With r2SCAN+rVV10, we obtain for AuK5O2 (Cmcm) an O-site V_zz of -1.19 ×10²¹ V/m², an O-site field-gradient asymmetry parameter of 0.53, a magnitude of C_Q(O) of 0.739 MHz and a highest ν_NQR(O) of 0.211 MHz. Calculations on HfYSr2O6 (P21/c) with r²SCAN yield a Sr-site V_zz of -4.16 ×10²¹ V/m², a Sr-site field-gradient asymmetry parameter of 0.08, a magnitude of C_Q(Sr) of 30.7 MHz, a highest ν_NQR(Sr) of 5.12 MHz, an Y-site V_zz of 2.78 ×10²¹ V/m² and an Y-site field-gradient asymmetry parameter of 0.69. With r2SCAN+rVV10, we obtain for ScCaSr2Se4 (P2/m) a Ca-site V_zz of 0.52 ×10²¹ V/m², a Ca-site field-gradient asymmetry parameter of 0.30, a magnitude of C_Q(Ca) of 0.511 MHz, a highest ν_NQR(Ca) of 0.108 MHz, a Sc-site V_zz of -0.21 ×10²¹ V/m² and a Sc-site field-gradient asymmetry parameter of 0.79. With r²SCAN, we obtain for Pt8PdCa3 (R-3m) a Pd-site V_zz of -9.34 ×10²¹ V/m², a Pd-site field-gradient asymmetry parameter of 0.00, a magnitude of C_Q(Pd) of 149 MHz and a highest ν_NQR(Pd) of 44.7 MHz. With r²SCAN, we obtain for Cu3LaSr2O7 (Pmmm) a Sr-site V_zz of -4.66 ×10²¹ V/m², a Sr-site field-gradient asymmetry parameter of 0.79, a magnitude of C_Q(Sr) of 34.3 MHz, a highest ν_NQR(Sr) of 5.43 MHz, a La-site V_zz of -16.9 ×10²¹ V/m² and a La-site field-gradient asymmetry parameter of 0.08. With r²SCAN, we obtain for Sn4Ga3AuSr2 (P-4m2) a Sr-site V_zz of 1.18 ×10²¹ V/m², a Sr-site field-gradient asymmetry parameter of 0.78, a magnitude of C_Q(Sr) of 8.71 MHz and a highest ν_NQR(Sr) of 1.38 MHz. Calculations on InTi6Sb2 (P-62m) with r²SCAN yield an In-site V_zz of -4.90 ×10²¹ V/m², an In-site field-gradient asymmetry parameter of 0.00, a magnitude of C_Q(In) of 91.5 MHz, a highest ν_NQR(In) of 15.3 MHz, a Sb-site V_zz of 8.04 ×10²¹ V/m² and a Sb-site field-gradient asymmetry parameter of 0.00. With r²SCAN, we obtain for Sn2Cu (Pnma) a Cu-site V_zz of -1.92 ×10²¹ V/m², a Cu-site field-gradient asymmetry parameter of 0.41, a magnitude of C_Q(Cu) of 10.2 MHz and a highest ν_NQR(Cu) of 5.26 MHz.